Calculated properties

formula	theory	remark	thermochemical threshold energy at 0 K [eV]
the gas-phase dissociative ionization e⁻ + AlMe(NHMe) → AlMe + NHMe⁺ (rearranged) + 2 e⁻	PBE0-D3(BJ)//ωB97X-D3(BJ)	not checked against measurements	8.78
the gas-phase dissociative ionization e⁻ + AlMe2(vinyl) → AlMe2⁺ + C2H3 + 2 e⁻	CCSD(T)//ωB97X-D3(BJ)	not checked against measurements	10.12